crystal	case	functional	remark	U_eff (q = +1) [eV]	U_eff (q = 0) [eV]
C replacing Si near the SiO₂/4H-SiC interfaces on both polar faces (model 3)	1.6 Å from the SiO₂/4H-SiC(000-1) interface (C face, interface 2), on the SiC side, site bonded to 4 C	HSE06	one site in one model; this method missed its lab check	-0.01	3.68